Crystal	Case	Method	Remark	Mean S-Y ICOHP (added S bonded to 3 Y) [eV]	Mean S-Y bond order ICOBI (added S bonded to 3 Y)
pristine bixbyite Y2O3(111) after O-to-S substitution at 9.3 sites per nm²	cell area 1.94 nm²	r2SCAN+rVV10	a rebuilt layer, which a real surface needn't reach; from a provisional projection	-3.56	0.65